Calculated properties

r2SCAN on r2SCAN+rVV10 geometries run on free-standing (100) film of 6 cation layers cut from body-centred tetragonal (P42/mnm) ZnO, Miller indices referred to a 5.5 × 5.5 × 3.3 Å cell, 2×1 surface cell, 4 H2O adsorbed per 36 Å² cell on each surface (remark: not checked against measurements; some molecules are loosely bound and turn easily; sensitive to the arrangement of H) finished: magnitude of the difference between its faces' vacuum levels = 0.00 eV
r2SCAN on HSE06 geometries run on quartz-type germanium oxide, defect pair of Ge-site P and Ge-site Hf (PGe–HfGe), charge 0, spin 1/2, about C1 symmetry, nucleus: Hf with 5 O at 1.92 to 2.23 Å, part of the defect, 4.63 Å from the atom with the most spin (remark: this charge is never the stable one; the isotropic part lacks core polarization) finished: isotropic ¹⁷⁷Hf hyperfine coupling a = 7.64 MHz, axial ¹⁷⁷Hf hyperfine coupling b (A∥ = a + 2b) = 0.59 MHz
PBEsol ΔSCF on r2SCAN+rVV10 geometries run on am-Al2O3 with a surface F concentration of 7.2 at./nm², surface Al atom (bonded to 3 O and F, and to F of the adsorbate; 3.2 Å below the adsorbate-free surface's top heavy atom) beside reacted F2 (split into 2 × F (on Al)), surface coverage 0.90 nm⁻² (remark: its lab check passed, but had no case like this; one small patch, and a learned potential made the glass; the surface is metastable, as it has a lower form; other products may be lower) finished: core-level Al 2p3/2 binding-energy shift (relative to the substrate's own line) = 0.81 eV
r2SCAN+rVV10//rev-vdW-DF2 run on the reaction AlBr2* → AlBr* + Br* on Mo(110) (remark: this method puts whole depositions too far uphill) finished: reaction energy (each species adsorbed separately) = -0.87 eV